Computed values

## cesium hexachloropalladate(IV) (space group #164)
r²SCAN+rVV10 results
mass per unit volume: 3.80 g/cm3
energy above the convex hull of competing phases: 38 meV atom⁻¹
atomisation energy per atom: 3.04 eV atom⁻¹

## CuThNSe (space group #129)
DFT-r2SCAN results
mass per unit volume: 8.91 g/cm3
energy above the convex hull of competing phases: -14 meV atom⁻¹
atomisation energy per atom: 5.74 eV atom⁻¹

## BiTaS2 (space group #187)
r²SCAN+rVV10 results
mass per unit volume: 8.77 g/cm3
energy above the convex hull of competing phases: 27 meV atom⁻¹
atomisation energy per atom: 5.18 eV atom⁻¹
DOS at EF: 0.19 per eV per atom

## Ti4AlSi7 (space group #119)
DFT-r2SCAN results
mass per unit volume: 4.00 g/cm3
energy above the convex hull of competing phases: -9 meV atom⁻¹
atomisation energy per atom: 5.14 eV atom⁻¹
DOS at EF: 0.27 per eV per atom